Calculated properties

Within strained cells' levels (r2SCAN, without spin-orbit coupling), Au2InGaTe4 (I222, #23) (temperature: 600, bands: hse06, carriers: electrons, doping: 19) is found to have an electron deformation potential of 0.6 eV.

Ge2SeS (Pmc2_1, #26) (temperature: 900, bands: hse06, carriers: electrons, doping: 19) was studied in strained cells' levels (r2SCAN, without spin-orbit coupling), where its electron deformation potential equals 3.7 eV.

Ag2BeSiTe4 (I-4) (temperature: 600, bands: hse06, carriers: electrons, doping: 19) was studied in strained cells' levels (r2SCAN, without spin-orbit coupling), where its electron deformation potential equals 3.4 eV.

Within strained cells' levels (r2SCAN, without spin-orbit coupling), MgCd2ZnAs4 (P21) (temperature: 600, bands: hse06, carriers: electrons, doping: 19) is found to have an electron deformation potential of 2.1 eV.

Within strained cells' levels (r2SCAN, without spin-orbit coupling), Cu3TaTe4 (P-43m) (temperature: 300, bands: hse06, carriers: electrons, doping: 19) is found to have an electron deformation potential of 2.1 eV.

Within strained cells' levels (r2SCAN, without spin-orbit coupling), InAl2Sb3 (Cc, #9) is found to have an electron deformation potential of 4.7 eV.

Within strained cells' levels (r2SCAN, without spin-orbit coupling), rock-salt scandium(III) nitride is found to have an electron deformation potential of 4.9 eV.

KGeSb (R-3m, #166) was studied in strained cells' levels (r2SCAN, without spin-orbit coupling), where its electron deformation potential equals 2.3 eV.

MgPo (magnesium polonide) (R-3m, #166) (temperature: 900, bands: hse06, carriers: electrons, doping: 19) was studied in strained cells' levels (r2SCAN, without spin-orbit coupling), where its electron deformation potential equals 3.2 eV.

KBaBiUO7 (P21/m) was studied in strained cells' levels (r2SCAN, without spin-orbit coupling), where its electron deformation potential equals 1.0 eV.

Nb2SiTe4 (P2_1/c, #14) (temperature: 600, bands: hse06, carriers: electrons, doping: 19) was studied in strained cells' levels (r2SCAN, without spin-orbit coupling), where its electron deformation potential equals 1.1 eV.

chalcopyrite copper gallium ditelluride (I-42d, #122) (temperature: 600, bands: hse06, carriers: electrons, doping: 19) was studied in strained cells' levels (r2SCAN, without spin-orbit coupling), where its electron deformation potential equals 7.1 eV.